Task: estimate the r2SCAN meta-GGA result for an O atom (bonded to 3 In and 1 Zn; 3.23 Å from the defect) at interstitial H (charge -1; as a hydroxyl; nearest metals In at 2.6 Å, In at 2.6 Å, Zn at 2.7 Å, Zn at 2.8 Å and Zn at 3.0 Å) in amorphous oxide with a metal composition of In:Ga:Zn = 2:1:2 (remark: not checked against measurements; a learned potential made the glass; it may ionize in a larger cell; metals trap two of the electrons, and in HSE06 such forms are almost never as stable as charge +1; includes a lasting rearrangement of the glass; without the cell's charged background, about 0.2 eV higher per unit of positive charge; with the core hole its sign may differ).
Answer: initial-state oxygen 1s core-electron binding energy minus its mean value in the film without defects -0.08 eV and initial-state O 1s core-level binding energy shift relative to the same atom in the defect-free structure 0.00 eV

Task: estimate the r2SCAN meta-GGA result for an O atom (bonded to 1 Ga and 2 Zn; 1.76 Å from the defect) at interstitial H (charge -1; as a hydroxyl; nearest metals Zn at 2.2 Å, In at 2.6 Å, Ga at 2.6 Å, In at 2.7 Å and In at 2.8 Å) in amorphous InGaZnO₄ quenched at 3 K/ps (remark: not checked against measurements; a learned potential made the glass; metals trap two of the electrons, and in HSE06 such forms are almost never as stable as charge +1; includes a lasting rearrangement of the glass; without the cell's charged background, about 0.2 eV higher per unit of positive charge; with the core hole its sign may differ).
Answer: initial-state oxygen 1s core-electron binding energy minus its mean value in the film without defects -0.01 eV and initial-state O 1s core-level binding energy shift relative to the same atom in the defect-free structure 0.28 eV

Task: estimate the r2SCAN meta-GGA result for an O atom (bonded to 2 In and 2 Zn; 3.82 Å from the defect) at interstitial H (charge -1; as a hydroxyl; nearest metals In at 2.6 Å, In at 2.8 Å, Zn at 2.8 Å, In at 2.9 Å and Zn at 3.0 Å) in amorphous In-Ga-Zn oxide (In:Ga:Zn = 4:2:3) (remark: not checked against measurements; a learned potential made the glass; it may ionize in a larger cell; metals trap two of the electrons, and in HSE06 such forms are almost never as stable as charge +1; without the cell's charged background, about 0.2 eV higher per unit of positive charge; with the core hole its sign may differ).
Answer: initial-state oxygen 1s core-electron binding energy minus its mean value in the film without defects -0.55 eV and initial-state O 1s core-level binding energy shift relative to the same atom in the defect-free structure -0.02 eV

Q: What does r2SCAN meta-GGA give for an O atom (bonded to 1 In and 3 Zn; 3.59 Å from the defect) at an O vacancy (charge +2; the missing O was bonded to 1 In and 3 Zn; nearest metals In at 2.0 Å, Zn at 2.4 Å, Zn at 2.4 Å, Zn at 2.5 Å and Zn at 3.1 Å) in amorphous In-Ga-Zn oxide (In:Ga:Zn = 1:1:4) (remark: not checked against measurements; a learned potential made the glass; without the cell's charged background, about 0.2 eV higher per unit of positive charge; with the core hole its sign may differ)?
A: The initial-state oxygen 1s core-electron binding energy minus its mean value in the film without defects is -0.29 eV and the initial-state O 1s core-level binding energy shift relative to the same atom in the defect-free structure is 0.11 eV.